[ωB97M-V//ωB97X-D3(BJ)] unimolecular decomposition CClI₃⁻ → Cl⁻ + CI₃ in vacuum (remark: not checked against measurements): dissociation energy D_0 = 1.14 eV
[ωB97M-V//ωB97X-D3(BJ)] the gas-phase dissociation SeH(OEt)⁺ → Se(OEt) + H⁺ (remark: not checked against measurements; the ion is at best metastable): dissociation energy D_0 = 7.85 eV
[ωB97M-V//ωB97X-D3(BJ)] OH⁻ + MgH fragmentation channel of gas-phase MgH(OH)⁻ (remark: not checked against measurements): dissociation energy D_0 = 3.12 eV
[ωB97M-V//ωB97X-D3(BJ)] gas-phase dissociation Hf(NMe2)3(OH)⁻ → Hf(NMe2)2(OH) + NMe2⁻ (remark: not checked against measurements; more diffuse functions might bind the anion more; the ion is at best metastable): dissociation energy D_0 = 2.96 eV
[ωB97M-V//ωB97X-D3(BJ)] gas-phase dissociation SnMe3(GeH3)⁺ → SnMe3⁺ + GeH3 (remark: not checked against measurements): dissociation energy D_0 = 0.82 eV
[ωB97M-V//ωB97X-D3(BJ)] the gas-phase dissociation Mn(OH)(CO)3⁺ → Mn(CO)3⁺ + OH (remark: not checked against measurements; far from the other functionals): dissociation energy D_0 = 3.66 eV
[ωB97M-V//ωB97X-D3(BJ)] the gas-phase dissociation AlMe3(OMe2)⁻ (in loosely held pieces) → AlMe2(OMe2) + CH3⁻ (remark: not checked against measurements): dissociation energy D_0 = 4.35 eV
[ωB97M-V//ωB97X-D3(BJ)] gas-phase dissociation NiF(acac)⁺ → Ni(acac)⁺ + F, acac: acetylacetonato (remark: not checked against measurements; a ground state's spin is unsure; spin-contaminated): dissociation energy D_0 = 3.08 eV
[ωB97M-V//ωB97X-D3(BJ)] gas-phase dissociation AuMe(NH3)⁺ → Au(NH3)⁺ + CH3 (remark: not checked against measurements): dissociation energy D_0 = 1.69 eV
[ωB97M-V//ωB97X-D3(BJ)] MnH⁺ + CO dissociation channel of isolated MnH(CO)⁺ (remark: not checked against measurements): dissociation energy D_0 = 0.95 eV
[ωB97M-V//ωB97X-D3(BJ)] reaction ClO₂⁺(g) → ClO(g) + O⁺(g) (remark: not checked against measurements): dissociation energy D_0 = 5.67 eV
[ωB97M-V//ωB97X-D3(BJ)] the gas-phase dissociation TiH3Cl⁺ (rearranged) → TiH3 + Cl⁺ (remark: not checked against measurements): dissociation energy D_0 = 9.60 eV
[ωB97M-V//ωB97X-D3(BJ)] gas-phase dissociation ZrEtCl⁺ → ZrCl⁺ + C2H5 (remark: not checked against measurements): dissociation energy D_0 = 3.21 eV
[ωB97M-V//ωB97X-D3(BJ)] gas-phase dissociation MoCp2Me2⁻ → MoCpMe2 + Cp⁻ (remark: not checked against measurements; a ground state's spin is unsure): dissociation energy D_0 = 2.01 eV
[ωB97M-V//ωB97X-D3(BJ)] formation of CI₃⁺ by gas-phase elimination of atomic I from the rearranged molecular ion CI₄⁺ (remark: not checked against measurements): dissociation energy D_0 = 0.09 eV
[ωB97M-V//ωB97X-D3(BJ)] gas-phase dissociation GaMeEt⁺ → GaEt + CH3⁺ (remark: not checked against measurements): dissociation energy D_0 = 5.34 eV
[ωB97M-V//ωB97X-D3(BJ)] CCl₂⁺ + CHCl dissociation channel of isolated C₂HCl₃⁺, parent molecule: trichloroethylene (remark: not checked against measurements; a ground state's spin is unsure): dissociation energy D_0 = 5.65 eV
[ωB97M-V//ωB97X-D3(BJ)] the gas-phase dissociation BH2(AsH3)⁻ (rearranged) → BH(AsH3) + H⁻ (remark: not checked against measurements; a ground state's spin is unsure; a species has a lower, rearranged form): dissociation energy D_0 = 7.13 eV
[ωB97M-V//ωB97X-D3(BJ)] the gas-phase dissociation InMe(OtBu)⁺ → InMe⁺ + OtBu (remark: not checked against measurements): dissociation energy D_0 = 3.04 eV
[ωB97M-V//ωB97X-D3(BJ)] the gas-phase dissociation InH2F⁺ (rearranged) → InH2⁺ + F (remark: not checked against measurements): dissociation energy D_0 = 3.52 eV
[ωB97M-V//ωB97X-D3(BJ)] unimolecular decomposition TiH₂F₂⁻ → F⁻ + TiH₂F in vacuum (remark: not checked against measurements; an electronic state is unsure): dissociation energy D_0 = 4.48 eV
[ωB97M-V//ωB97X-D3(BJ)] MoCl(CO)₂⁺ + CO dissociation channel of isolated MoCl(CO)₃⁺ (remark: not checked against measurements; a ground state's spin is unsure): dissociation energy D_0 = 1.33 eV
[ωB97M-V//ωB97X-D3(BJ)] loss of F⁻ from the loosely bound CH₂FCH₂F⁻ complex to give CH₂FCH₂ in the gas phase, parent molecule: 1,2-difluoroethane (remark: not checked against measurements; the ion is at best metastable; a dipole-bound anion wouldn't show in this basis): dissociation energy D_0 = 0.72 eV
[ωB97M-V//ωB97X-D3(BJ)] gas-phase dissociation SiCpMe2⁻ → SiMe2⁻ + Cp (remark: not checked against measurements): dissociation energy D_0 = 2.87 eV
[ωB97M-V//ωB97X-D3(BJ)] gas-phase dissociation Ru(O2CH)⁺ → Ru + O2CH⁺ (rearranged) (remark: not checked against measurements; an atom's spin-orbit lowering may be too small): dissociation energy D_0 = 3.66 eV
[ωB97M-V//ωB97X-D3(BJ)] unimolecular decomposition GaCl₂Br⁻ → Cl⁻ + GaClBr in vacuum (remark: not checked against measurements): dissociation energy D_0 = 2.44 eV
[ωB97M-V//ωB97X-D3(BJ)] gas-phase dissociation SiMe3(O2CH)⁺ → SiMe3⁺ + O2CH (remark: not checked against measurements): dissociation energy D_0 = 2.22 eV
[ωB97M-V//ωB97X-D3(BJ)] gas-phase dissociation MnMe(CO)4⁺ → Mn(CO)4 + CH3⁺ (remark: not checked against measurements; far from the other functionals; a ground state's spin is unsure): dissociation energy D_0 = 4.51 eV
[ωB97M-V//ωB97X-D3(BJ)] the gas-phase dissociation NEtMe2⁺ → CH3N(CH2)CH2CH3⁺ + H, parent molecule: ethyldimethylamine (remark: not checked against measurements): dissociation energy D_0 = 1.66 eV
[ωB97M-V//ωB97X-D3(BJ)] gas-phase dissociation TeMe(SMe)⁻ → Te(SMe) + CH3⁻ (remark: not checked against measurements): dissociation energy D_0 = 2.68 eV
[ωB97M-V//ωB97X-D3(BJ)] unimolecular decomposition RhI₂⁻ → I + RhI⁻ in vacuum (remark: not checked against measurements): dissociation energy D_0 = 3.80 eV
[ωB97M-V//ωB97X-D3(BJ)] gas-phase dissociation Ge(OMe)3⁺ → Ge(OMe)2⁺ (rearranged) + OCH3 (remark: not checked against measurements): dissociation energy D_0 = 3.17 eV